Computed values

With r2SCAN + SOC, we obtain for hole-type charge carriers in holmium phosphate (I4₁/amd, #141) an absolute Seebeck coefficient S(T = 900 K) at doping level N = 1e+18 cm⁻³ of 868 uV/K, an absolute Seebeck coefficient S(T = 900 K) at doping level N = 1e+19 cm⁻³ of 670 uV/K, an absolute Seebeck coefficient S(T = 900 K) at doping level N = 1e+20 cm⁻³ of 472 uV/K and an absolute Seebeck coefficient S(T = 900 K) at doping level N = 1e+21 cm⁻³ of 280 uV/K.
With HSE06 + SOC, we obtain for hole-type charge carriers in Sc₂Ba₃S₆ (I4/mmm, #139) an absolute Seebeck coefficient S(T = 900 K) at doping level N = 1e+18 cm⁻³ of 601 uV/K, an absolute Seebeck coefficient S(T = 900 K) at doping level N = 1e+19 cm⁻³ of 403 uV/K, an absolute Seebeck coefficient S(T = 900 K) at doping level N = 1e+20 cm⁻³ of 213 uV/K and an absolute Seebeck coefficient S(T = 900 K) at doping level N = 1e+21 cm⁻³ of 85 uV/K.
Calculations on electron transport in Sr₆Si₂NF (Fm3̄m, #225) with r2SCAN + SOC (remark: The undoped crystal's own electrons and holes change the coefficient by 10 μV/K or more up to 10¹⁹ per cm³ at 600 K and up to 10¹⁹ at 900 K, and the second set's often at heavier doping and lower temperature too. Those values, of which some even have their sign reversed, hang on the gap, and on giving electrons and holes the same relaxation time. r2SCAN usually makes a gap too narrow. HSE06 gives these bands a gap of 0.38 eV) yield an absolute Seebeck coefficient S(T = 900 K) at doping level N = 1e+18 cm⁻³ of 45 uV/K, an absolute Seebeck coefficient S(T = 900 K) at doping level N = 1e+19 cm⁻³ of -62 uV/K and an absolute Seebeck coefficient S(T = 900 K) at doping level N = 1e+20 cm⁻³ of -144 uV/K.
Calculations on electron transport in TiLaNaO₄ (P4/nmm, #129) with HSE06 + SOC yield an absolute Seebeck coefficient S(T = 900 K) at doping level N = 1e+18 cm⁻³ of -658 uV/K, an absolute Seebeck coefficient S(T = 900 K) at doping level N = 1e+19 cm⁻³ of -460 uV/K, an absolute Seebeck coefficient S(T = 900 K) at doping level N = 1e+20 cm⁻³ of -262 uV/K and an absolute Seebeck coefficient S(T = 900 K) at doping level N = 1e+21 cm⁻³ of -81 uV/K.
Calculations on electron transport in Bi₃AsSe₃ (P2₁/m, #11) with r2SCAN + SOC (remark: The undoped crystal's own electrons and holes change the coefficient by 10 μV/K or more up to 10¹⁹ per cm³ at 300 K, up to 10¹⁹ at 600 K and up to 10²⁰ at 900 K, and the second set's often at heavier doping and lower temperature too. Those values hang on the gap, and on giving electrons and holes the same relaxation time. r2SCAN usually makes a gap too narrow. HSE06 gives these bands a gap of 0.04 eV) yield an absolute Seebeck coefficient S(T = 900 K) at doping level N = 1e+18 cm⁻³ of -63 uV/K, an absolute Seebeck coefficient S(T = 900 K) at doping level N = 1e+19 cm⁻³ of -77 uV/K, an absolute Seebeck coefficient S(T = 900 K) at doping level N = 1e+20 cm⁻³ of -145 uV/K and an absolute Seebeck coefficient S(T = 900 K) at doping level N = 1e+21 cm⁻³ of -85 uV/K.
Calculations on electron transport in BiBa₂O₄ (P1, #1) with HSE06 + SOC yield an absolute Seebeck coefficient S(T = 900 K) at doping level N = 1e+18 cm⁻³ of -185 uV/K, an absolute Seebeck coefficient S(T = 900 K) at doping level N = 1e+19 cm⁻³ of -366 uV/K, an absolute Seebeck coefficient S(T = 900 K) at doping level N = 1e+20 cm⁻³ of -252 uV/K and an absolute Seebeck coefficient S(T = 900 K) at doping level N = 1e+21 cm⁻³ of -71 uV/K.
Calculations on electron transport in HgCu₂SiSe₄ (Pmn2₁, #31) with r2SCAN + SOC (remark: The undoped crystal's own electrons and holes change the coefficient by 10 μV/K or more up to 10¹⁸ per cm³ at 600 K and up to 10¹⁹ at 900 K, and the second set's often at heavier doping and lower temperature too. Those values hang on the gap, and on giving electrons and holes the same relaxation time. r2SCAN usually makes a gap too narrow. HSE06 gives these bands a gap of 1.01 eV) yield an absolute Seebeck coefficient S(T = 900 K) at doping level N = 1e+18 cm⁻³ of -154 uV/K, an absolute Seebeck coefficient S(T = 900 K) at doping level N = 1e+19 cm⁻³ of -159 uV/K and an absolute Seebeck coefficient S(T = 900 K) at doping level N = 1e+20 cm⁻³ of -98 uV/K.
With r2SCAN + SOC, we obtain for electrons in ScMo2O7F (P2/c) an absolute Seebeck coefficient S(T = 900 K) at doping level N = 1e+18 cm⁻³ of -720 uV/K, an absolute Seebeck coefficient S(T = 900 K) at doping level N = 1e+19 cm⁻³ of -522 uV/K, an absolute Seebeck coefficient S(T = 900 K) at doping level N = 1e+20 cm⁻³ of -324 uV/K and an absolute Seebeck coefficient S(T = 900 K) at doping level N = 1e+21 cm⁻³ of -139 uV/K.
With r2SCAN + SOC, we obtain for holes in Pd2GeO6 (C2/m) an absolute Seebeck coefficient S(T = 900 K) at doping level N = 1e+18 cm⁻³ of 814 uV/K, an absolute Seebeck coefficient S(T = 900 K) at doping level N = 1e+19 cm⁻³ of 623 uV/K, an absolute Seebeck coefficient S(T = 900 K) at doping level N = 1e+20 cm⁻³ of 425 uV/K and an absolute Seebeck coefficient S(T = 900 K) at doping level N = 1e+21 cm⁻³ of 229 uV/K.
With r2SCAN + SOC, we obtain for electron transport in Al₂InAg₃Se₆ (I4̄, #82) an absolute Seebeck coefficient S(T = 900 K) at doping level N = 1e+18 cm⁻³ of -399 uV/K, an absolute Seebeck coefficient S(T = 900 K) at doping level N = 1e+19 cm⁻³ of -211 uV/K and an absolute Seebeck coefficient S(T = 900 K) at doping level N = 1e+20 cm⁻³ of -67 uV/K.
With HSE06 + SOC, we obtain for hole-type charge carriers in ordered In₀.₂Al₀.₈Sb (Imm2, #44) an absolute Seebeck coefficient S(T = 900 K) at doping level N = 1e+18 cm⁻³ of 580 uV/K, an absolute Seebeck coefficient S(T = 900 K) at doping level N = 1e+19 cm⁻³ of 384 uV/K, an absolute Seebeck coefficient S(T = 900 K) at doping level N = 1e+20 cm⁻³ of 200 uV/K and an absolute Seebeck coefficient S(T = 900 K) at doping level N = 1e+21 cm⁻³ of 71 uV/K.
Calculations on electron transport in ordered BeSe₀.₅S₀.₅ (P4̄m2, #115) with HSE06 + SOC yield an absolute Seebeck coefficient S(T = 900 K) at doping level N = 1e+18 cm⁻³ of -524 uV/K, an absolute Seebeck coefficient S(T = 900 K) at doping level N = 1e+19 cm⁻³ of -330 uV/K and an absolute Seebeck coefficient S(T = 900 K) at doping level N = 1e+20 cm⁻³ of -164 uV/K.